the reaction PFO* → PO* + F* on Rh(100)
functional: rev-vdW-DF2
remark: not checked against measurements
reaction energy for separately adsorbed reactants and products: 0.06 eV